Computed values

crystal; case; functional; remark; result
Si(100)-(2×1):H with one H on each dimer atom; etch step (*Si)2(*SiH)Si(OH) + H2O(g) + H2O(g) → (*Si)2Si(OH)2 + *SiH2 + H2O(g) (H2O breaking the Si-Si dimer bond, with a second H2O as the proton's relay), 1.18 nm² cell; RPBE//r²SCAN+rVV10; r2SCAN+rVV10 missed its lab check on barriers; "intrinsic activation energy (relative to the adsorbed reactant) 1.72 eV; energy of the transition state relative to the isolated reactants 1.37 eV; E_a,rev (from the adsorbed products) 1.71 eV"
α-cristobalite SiO2(101) with 4.9 Q3 silanols (single Si-OH) per nm²; reaction O-H* + Si(nPr)Cl3 → O-SiCl3* + C3H8 (first ligand exchange), 1.63 nm² cell; ωB97M-V//r²SCAN+rVV10 with a CCSD(T) cluster correction; r2SCAN+rVV10 missed its lab check on barriers; "activation barrier from the adsorbed state 2.19 eV; apparent activation energy (TS relative to the separated reactants) 1.56 eV; activation energy of the reverse reaction starting from the adsorbed products 3.22 eV; overall energy barrier including desorption (largest rise from any state to a later one) 2.19 eV"